DFT results

HSE06 (relaxed in HSE06) run on substitutional chlorine impurity (Cl_O) in amorphous In-Ga-Zn-O of composition In:Ga:Zn = 1:4:1, site-averaged (remark: a learned potential made the glass; not checked against measurements; the sites that gave a value needn't be typical) finished: ΔE for filling V_O with ½Cl2 (q = 0 → +1, EF = E_CBM, negative if favorable) = -1.49 eV, ΔE for filling V_O with ½Cl2 (q = +2 → +1, EF = E_CBM, negative if favorable) = -2.08 eV
r2SCAN+rVV10 run on vacancy-compensated In-doped Pca2₁ HfO2, In on 6.25% of cation sites and vacancies on 1.56% of O sites, (111) thin film, in-plane biaxial strain -2%, one Hf30In2O63 quasirandom supercell, homogeneous ferroelectric switching with the path passing through the tetragonal polymorph (remark: this method missed its lab check; the tetragonal structure is distorted; real films switch at far lower fields) finished: intrinsic coercive field from the maximum slope of the switching path, forward = 13.6 MV/cm, Ec,int from the path's maximum slope, backward direction = 10.9 MV/cm